When B₄Mn₃V (Pm, #6) is calculated with DFT (r2SCAN), the largest local moment is 2.30 μ_B, the μ_0M_s is 1.10 T, the magnitude of the spin polarization at the Fermi level is 43 % and the min(E_non-FM) − EFM is 34 meV per magnetic atom. We ran r²SCAN+U on Cl₈Fe₆O₅ (C2/m, #12) and found that its volumetric mass density is 2.88 g/cm3. When NaFeCl4 (P212121) is calculated with r²SCAN+U+rVV10 fit to orders, the magnon bandwidth from energy mapping is 2 meV, the paramagnetic Curie temperature θp by total-energy mapping of magnetic orders is -11 K and the spin-wave velocity vsw from exchange constants fitted to different magnetic orders is 0.8 km/s. We ran r²SCAN+rVV10 on KTlAu2Se4 (P4/m) and found that its bulk modulus K is 31 GPa. When ordered K₀.₇₅Li₂.₂₅Bi (Pm3̄m, #221) is calculated with r²SCAN+rVV10, the enthalpy of formation is -0.55 eV per atom. When Rb3SbSe3 (P213) is calculated with HSEsol, the theoretical Eg (direct) is 3.18 eV, the volumetric mass density is 3.95 g/cm3 and the energy relative to competing phases is -86 meV atom⁻¹. We ran DFT (r2SCAN) on NaGe2Cl5 (C2) and found that its electronic dielectric permittivity εel (r2SCAN meta-GGA) is 3.49. We ran rev-vdW-DF2 on monoclinic InSe and found that its magnetic moment is 0.00 μ_B/atom.